YAg$_2$Zn$_2$ (space group I4/mmm), +2.4% biaxial strain in the (110) plane, other dimensions held / HSEsol / theoretical band-gap energy 0.0 eV
Mg4SnSiO8 (space group F-43m) / DFT (r2SCAN) / orientation-averaged phonon thermal conductivity at 300 K 11.49 W/m·K / isotropic average of the lattice thermal conductivity tensor at 300 K in the absence of isotopic disorder 11.74 W/m·K
Ca$_2$PbBr$_6$ (space group C2/m), +2.4% biaxial strain in the (001) plane / r2SCAN+D3(BJ) / mean atomic volume 35 Å³ per atom
Mn$_2$FeGa (space group F$\bar{4}$3m), -2% biaxial strain in the (001) plane / DFT (r2SCAN) / lowest zone-center optical phonon frequency (negative if imaginary) 196.9 cm^-1
AsVO4 (space group I41/amd) / hybrid DFT (HSE06) / theoretical min. direct gap 2.439 eV
TaMo$_2$ (space group Cmcm) / DFT (PBEsol) / average DOS within approximately ±0.2 eV of the Fermi level 0.464 states/eV per atom / modulus of rigidity (Hill average) 115.0 GPa / aggregate Young's modulus Y (VRH) 300.5 GPa / Poisson's ratio ν$_H$ in the Hill approximation 0.306 / polycrystalline longitudinal elastic wave velocity v$_l$ 5.651 km/s / S-wave velocity of the polycrystalline material 2.986 km/s
HfFeIrIn (space group F$\bar{4}$3m), +1.2% biaxial strain in the (110) plane / DFT (r2SCAN) / average DOS within approximately ±0.2 eV of the Fermi level 0.177 states/eV per atom / Fermi velocity averaged over the Fermi surface 2.037 10⁵ m/s / strain energy per atom 5.378 meV per atom / mean in-plane stress (negative in compression) 4.367 GPa
CaSn$_2$S$_3$ (space group I4/mmm), +1.5% uniaxial strain along [100], other dimensions held / vdW-DF3-opt2 / theoretical band-gap energy 0.1 eV
Hf3S4Se2 (space group P3m1) / GW (G₀W₀@HSE06) / theoretical band-gap energy 1.8 eV
MgZn$_7$O$_8$ (space group P3m1), -3% biaxial strain in the (0001) plane / DFT (r2SCAN) / relative change in the (0001) interplanar spacing 2.940 %
CuNO$_3$ (space group R$\bar{3}$c) / MACE-MPA-0+D3(BJ) (machine-learned potential) / mean atomic volume 10 Å³ per atom
OsTlOCl$_4$ (space group C2/m), +1% biaxial strain in the (100) plane / hybrid DFT (HSE06) / theoretical band-gap energy 0.0 eV
CuMgZnAlS4 (space group I-4) / r2SCAN+D3(BJ)-ATM / hole eff. mass (directional harmonic avg.) 1.102 m_e / maximum zone-centre vibrational frequency of the computational cell 434.6 cm^-1 / energy relative to the composition-weighted average of CuZn$_2$AlS$_4$ and CuMg$_2$AlS$_4$ in their I$\bar{4}$2m forms 1.533 meV per atom
Na$_3$IF$_2$ (space group P$\bar{3}$m1) / DFT (r2SCAN) / conduction-band effective mass 0.48 m_e
WIr$_4$Al$_3$ (space group P4/mmm) / PET-OMat-S (machine-learned potential) (remark: without LO-TO splitting) / highest-frequency Γ mode without LO–TO splitting 422 cm^-1
K$_3$Cu$_3$P$_2$ (space group R$\bar{3}$m), at 4 GPa / PET-OMat-S+D3(BJ) (machine-learned potential) (remark: without LO-TO splitting) / highest-frequency Γ mode without LO–TO splitting 407 cm^-1
LiBiS$_2$ (space group R$\bar{3}$m), -1.5% biaxial strain in the (0001) plane / evGW@r2SCAN / theoretical band-gap energy 2.3 eV
Na$_3$LuI$_6$ (space group R3) / DFT (PBEsol) / static k value 8
PdNi$_4$Zn$_5$ (space group P4/mmm) / MACE-MPA-0 (machine-learned potential) (remark: doubtful: it relaxed to a cell whose proportions differ from the given one's by over 8%; without LO-TO splitting) / highest-frequency Γ mode without LO–TO splitting 211 cm^-1
MoRh$_3$Al$_2$ (space group P4/mmm) / DFT (PBEsol) / ΔH$_f$ -0.8 eV per atom
Pb$_2$SnSeTe$_2$ (space group C2) / hybrid DFT (HSE06) / theoretical band-gap energy 0.5 eV
Sr2MgZr3N6 (space group C2/m) / DFT (r2SCAN) / mean bond length at the Sr site for 6-fold coordination 2.574 Å / mean bond length at the Mg site for 6-fold coordination 2.490 Å
Ge$_3$Sc$_2$Se$_2$Te$_4$ (space group R3m) / rSCAN / theoretical band-gap energy 0.0 eV
LiTaRuSn (space group F$\bar{4}$3m) / PET-MAD-S 1.6+D3(BJ) (machine-learned potential) / mean atomic volume 15 Å³ per atom